First-principles data

Crystal	Space group	System	Functional	Remark	Result
an extra Rh atom in amorphous Ru50Ta50	-	relaxed from the largest voids, mean over sites	r2SCAN meta-GGA	not checked against measurements; a learned potential made the glass	solution energy referenced to bulk Rh -0.17 eV
non-crystalline In-Zn oxide of metal composition In:Zn = 2:1	-	O atom (bonded to 3 In and 1 Zn at 2.05 to 2.25 Å), no defects, quench #2	HSE06 on r2SCAN geometries	such values missed their lab check; a learned potential made the glass	NQCC C_Q for ¹⁷O -1.62 MHz
NH2/NH-terminated β-Si3N4(0001) (6.0 NH2 nm⁻², 6.0 NH nm⁻²)	-	loss peak (mostly the antisymmetric N-H stretch of weakly hydrogen-bonded NH2 bonded to Si) in the infrared difference spectrum (after less before, reacting groups only, field normal to the surface, 20 cm-1 line width) of the step N-H* + SiH2I2 → N-SiH2I* + HI, slab model with a cell area of 1.5 nm²	r2SCAN+rVV10	not checked against measurements; the product may have lower forms	integrated IR intensity of a single line as high as the loss peak, per cell 3.7 km/mol
amorphous HfO2 with 6.7 OH per nm²	-	reaction O-H* + Hf(NMe2)4 → O-Hf(NMe2)3* + HNMe2 (first ligand exchange), 1.19 nm² cell	HSE06-D3(BJ)//r2SCAN+rVV10	not checked against measurements; one patch of a glass that a learned potential made	pre-reaction adsorption energy, negative when bound -2.18 eV; energy of reaction between isolated reactants and isolated products -2.25 eV; reaction energy ΔE, separated reactants → separated products, at the most favorable site found -2.51 eV; reaction energy to the adsorbed product state, referenced to the separated reactants, before desorption -3.16 eV; desorption energy of the gaseous product 0.92 eV
HfO4Zr	Pc	substitutional Cu impurity at the Hf site (CuHf), polar orthorhombic phase, Hf and Zr in alternate (001) planes, charge -1, spin 1, about C1 symmetry, nucleus: Hf with 7 O at 2.03 to 2.32 Å, 3.71 Å from the atom with the most spin	DD-PBE0 on HSE06 geometries	hardly checked against measurements for such a metal; the isotropic part lacks core polarization	Hf-177 isotropic HFCC 1.93 MHz; axial hyperfine constant b of hafnium-177 with A∥ = a + 2b 0.61 MHz
amorphous In-Ga-Zn oxide (In:Ga:Zn = 1:1:4)	-	O atom (bonded to 2 Ga and 1 Zn; 3.56 Å from the defect) at interstitial H (charge -1; as a hydroxyl; nearest metals Ga at 2.5 Å, Zn at 2.6 Å, Zn at 2.6 Å, In at 2.6 Å and Zn at 2.7 Å)	HSE06 on r2SCAN geometries	such values missed their lab check; a learned potential made the glass; it may ionize in a larger cell; metals trap two of the electrons, and in HSE06 such forms are almost never as stable as charge +1	NQCC C_Q for ¹⁷O 5.70 MHz
CO2 on unpassivated, bare Pt(111)	-	molecularly adsorbed at 0.94 per nm²	rev-vdW-DF2	the same calculation in r2SCAN+rVV10 missed its lab check	adsorption energy (negative if bound) -0.17 eV
the reaction Al(CH3)3* → Al(CH3)2* + CH3* on Al/Ni-terminated NiAl(110) precovered with 7.5 CH3 per nm²	-	0.94 nm² cell	r2SCAN+rVV10//rev-vdW-DF2	the same calculation in rev-vdW-DF2 missed its lab check on clean surfaces' barriers; the barrier may be too high, as the path starts above the reactants' lowest state; the saddle has no imaginary mode on a rigid slab	reaction barrier measured from the adsorbed reactant 1.06 eV; ETS relative to the gas-phase reactant 0.40 eV
substitutional Ge at the Ta site 1.2 Å below the Si-terminated TaSi2(10-12) surface	-	structural relaxation displaces germanium from the site	rev-vdW-DF2	-	signed vertical distance of Ge above the clean slab's top atoms 0.20 Å; Ge displacement from the ideal lattice site 2.16 Å; nearest Ge–Si separation 2.39 Å; nearest Ge–Ta separation 2.66 Å; AIM atomic charge q_Ge -0.10 e; maximum displacement of the host atoms 1.07 Å
bare (10-10) face of AlN	-	Cl atom (bonded to Al of the surface) of reacted HCl (split into Cl (on Al) and H (on N)), surface coverage 1.08 nm⁻²	PBEsol ΔSCF on r2SCAN+rVV10 geometries	not checked against measurements; other products may be lower	Cl 2p3/2 binding energy minus that of Cl bonded to H in gaseous HCl -3.96 eV
reaction Ir(EtCp)(cod)* → Ir(cyclo[CCH2CH2CHCHCH2CH2CH])(EtCp)* + H* on Ir(111) precovered with 5.0 O per nm²	-	1.61 nm² cell, cod: 1,5-cyclooctadiene	harmonic transition-state theory on r2SCAN+rVV10//rev-vdW-DF2	the same calculation in rev-vdW-DF2 missed its lab check on clean surfaces' barriers; the barrier may be too high, as the path starts above the reactants' lowest state; any barrier to entering the layer is left out; may be too fast, as any rise to the separated fragments isn't counted	log10 of the reactive sticking probability at 300 °C, assuming no blocking by the layer 0.0
N on O's site in amorphous InGaZnO4	-	at an O site originally bonded to Ga at 1.85 Å, Zn at 2.05 Å, In at 2.16 Å, In at 2.55 Å	DD-PBE0	a learned potential made the glass; not checked against measurements, and a related check on crystals missed; a single hole may be bound too weakly; one site in one model	donor ionization energy (+/0) 1.29 eV; (0/−) acceptor level below the conduction band 1.19 eV; (+/0) donor level above the valence band 2.04 eV; acceptor ionization energy (0/−) 2.14 eV
S7Y5	C2/m	structure optimized with r2SCAN, axes chosen so that a > c > b	r2SCAN + Boltzmann transport with a constant mean free path	not checked against measurements	transverse Lorentz-force magnetoresistance Δρ/ρ (mean over three axes, B × MFP = 100 T nm) 0.86 %; transverse Lorentz-force magnetoresistance Δρ/ρ (mean over three axes, B × MFP = 1000 T nm) 45 %; three-axis-averaged longitudinal orbital magnetoresistance at Bλ = 100 T·nm 0.18 %; three-axis-averaged longitudinal orbital magnetoresistance at Bλ = 1000 T·nm 7.5 %
CH3CH2CH2CH3/Mo(110)	-	-	rev-vdW-DF2	this method missed its lab check on binding energies	harmonic free energy of adsorption at 10 Pa and 200 °C 0.62 eV; harmonic free energy of adsorption at 10 Pa and 300 °C 0.85 eV; harmonic free energy of adsorption at 10 Pa and 400 °C 1.07 eV
polar Pca2₁ phase of ZrO2 with 3.12 cat.% Be and compensating vacancies on 1.56% of O sites	-	(001) film, +2% biaxial strain, Zr31BeO63 SQS cell, single domain, axis 1 = long axis, axis 3 ∥ P (fluorite reference)	r2SCAN meta-GGA	not checked against measurements	piezoelectric coefficient e33 -2.44 C/m²; piezoelectric coefficient e31 -3.44 C/m²; piezoelectric coefficient e32 -2.37 C/m²; piezoelectric coefficient e15 -0.36 C/m²; piezoelectric coefficient e24 0.50 C/m²
gaseous CF2CN	-	-	ωB97M-V//ωB97X-D3(BJ)	not checked against measurements	adiabatic ionization energy 9.44 eV
Al,Ga-codoped polar orthorhombic (Pca2_1) ZrO2 with Al on 6.25% and Ga on 6.25% of the cation sites and compensating vacancies on 3.12% of the O sites	-	fully relaxed, single Zr28Al2Ga2O62 SQS	r2SCAN+rVV10	the polar phase is strongly distorted	mean static k value at fixed strain 27.7; static dielectric constant along the long a axis at fixed strain 20.5; constant-strain static dielectric constant, b-axis component 28.0; εcc(0) at fixed strain, c being the polar axis 34.5
decomposition of surface-bound AlHF to surface-bound AlH and fluorine adatom on Rh(111)	-	-	harmonic transition-state theory on rev-vdW-DF2	this method missed its lab check on barriers	lg(k_rev/s⁻¹) at 300 °C, site-normalised, unit coverages 11.7
a-SiO2 (4.1 OH/nm²)	-	bis(cyclopentadienyl)cobalt adsorbed, 1.45 nm² periodic slab model	r2SCAN+rVV10	one patch of a glass that a learned potential made; the slab has a lower form	nearest-neighbour distance from the molecule's C to surface H 2.17 Å; Bader charge of the adsorbate 0.06 e
diamond (C)	-	substitutional F atom (FC), charge -1, spin 1, about C3v symmetry, nucleus: C with 4 C at 1.54 to 1.56 Å, 2.56 Å from the atom with the most spin, mean of 6 alike	HSE06 hybrid DFT	-	carbon-13 contact hyperfine coupling 4.17 MHz; anisotropic ¹³C HFC A_aniso (A∥ = A_iso + 2A_aniso) 0.65 MHz; ∫(ρ↑ − ρ↓) dV over the atom's Voronoi cell 0.006 electrons; spin-up minus spin-down s occupation in the atom's PAW sphere 0.001 electrons; net p-electron spin within the atom's projector augmented-wave sphere 0.004 electrons
Co(CO)3(NO) on the bare p(2×2)-reconstructed Ge(100) surface with buckled dimers	-	molecularly adsorbed at 0.78 per nm²	r2SCAN+rVV10	-	net Bader charge of the adsorbate -0.57 e; vacuum-level change caused by the adsorbate 0.29 eV
corundum (Al2O3)	-	Al vacancy (VAl), charge -1, spin 1, about C1 symmetry, nucleus: O with 3 Al at 1.77 to 1.84 Å, 3.12 Å from the atom with the most spin	r2SCAN on HSE06 geometries	in a test radical the isotropic part was over 25% off the all-electron value	¹⁷O Fermi contact term -9.86 MHz; uniaxial hyperfine constant b of the oxygen-17 nucleus (A∥ = a + 2b) -8.61 MHz
an isolated pair of neutral Sr and Sn atoms	-	lowest electronic state found, classical scattering by the repulsive part of the potential, by centre-of-mass energy	scalar-relativistic LDA	not checked against measurements	cross section for momentum transfer at an energy of 100 eV 5.33 Å²; cross section for momentum transfer at an energy of 300 eV 3.28 Å²; cross section for momentum transfer at an energy of 1000 eV 1.82 Å²; cross section for momentum transfer at an energy of 3000 eV 0.962 Å²
polar Pca2₁ phase of Hf0.5Zr0.5O2 with 6.25 cat.% Ca and compensating vacancies on 3.12% of O sites	-	stress-free, one Hf15Zr15Ca2O62 SQS, most favourable unconstrained ferroelectric reversal path identified in a cell of 32 f.u.	r2SCAN meta-GGA	not checked against measurements	switching barrier Eb 31.9 meV per formula unit
clean NiSi(010) slab (Miller indices referred to the Pnma cell with b shortest)	-	Cl atom (bonded to Si, and to Si of the surface) of intact adsorbed SiMeCl3, surface coverage 0.89 nm⁻²	PBEsol ΔSCF on r2SCAN+rVV10 geometries	its lab check passed, but had no case like this; the thin slab distorts; the surface is metastable, as it has a lower form; at best metastable, as a reacted form is lower	Cl 2p3/2 XPS peak position on a Fermi-referenced binding-energy scale calibrated with one measured line 199.71 eV
gaseous Ru(N(CH3)2)Cl3	-	-	PBE0-D3(BJ)//ωB97X-D3(BJ)	-	singlet–triplet energy difference (triplet minus singlet) 22.6 kJ mol⁻¹
isolated system of one neutral strontium atom and one neutral lead atom	-	lowest state found, referenced to the free atoms	scalar-relativistic PBE0	not checked against measurements	interaction energy at a separation of 0.8 Å 719.6 eV; interaction energy at a separation of 0.9 Å 445.9 eV; interaction energy at a separation of 1 Å 284.4 eV
gaseous SiMe2Et	-	name: ethyldimethylsilicon	r2SCAN-D4//ωB97X-D3(BJ)	not checked against measurements	ionization energy without geometry relaxation 7.26 eV; adiabatic ionization energy 6.22 eV; VEA 0.18 eV; anion vertical electron detachment energy (VEDE) 1.26 eV
amorphous InGaZnO_x (In/Ga/Zn molar ratio 4/2/3)	-	Ga atom (neighbours O at 1.84, 1.85 and 1.85 Å; nearest metal Zn at 3.01 Å; 1.9 Å from the defect) with the most spin in its sphere at an O vacancy (charge +1; the missing O was bonded to 1 In, 1 Ga and 2 Zn; nearest metals Ga at 1.9 Å, Zn at 2.2 Å, Zn at 2.2 Å, In at 2.9 Å and Ga at 3.2 Å)	r2SCAN meta-GGA	not checked against measurements; a learned potential made the glass; this method's Ga and In couplings were 30 to 70% too small in two measured radicals; the isotropic part lacks core polarization; this form is never the stable one in HSE06	a_iso for ⁶⁹Ga 1271 MHz; principal value of A(⁶⁹Ga) with the smallest magnitude 1209 MHz; intermediate-magnitude principal value of the ⁶⁹Ga hyperfine tensor 1211 MHz; largest-magnitude principal component of the gallium-69 hyperfine interaction 1393 MHz
reaction Al(iPr-amd)I* → AlI* + iPr-amd* on Al-terminated θ-CuAl2(001)	-	iPr-amd: N,N'-diisopropylacetamidinate	r2SCAN+rVV10//rev-vdW-DF2	this method puts whole depositions too far uphill	reaction energy for separately adsorbed reactants and products 0.10 eV
bilayer of GaSe-type In2SSe (Se-In-In-S from the bottom) on InSe sliding from AbbA BccB to AbbA CaaC stacking	-	stacking written from the bottom layer up, anion sites capitalized, lattice mismatch fully accommodated by strain	rev-vdW-DF2	not checked against measurements	in-plane lattice constant 3.995 Å; electrostatic potential step change (top − bottom, in vacuum) 27.6 mV; switchable out-of-plane polarization P_2D (half the absolute change in dipole per area) 0.122 pC/m
Cr-doped wurtzite AlN with Cr on 16.7% of cation sites	-	fully relaxed, single Al40Cr8N48 SQS	r2SCAN+rVV10	the gap is narrow, which makes responses unsure	mean Z* of Al normal to the c axis 2.68 e; mean Z*∥(Al), parallel to c 2.75 e; mean Z* of Cr normal to the c axis 2.06 e; mean Z*∥(Cr), parallel to c 1.94 e; mean Z* of N normal to the c axis -2.58 e; mean Z*∥(N), parallel to c -2.62 e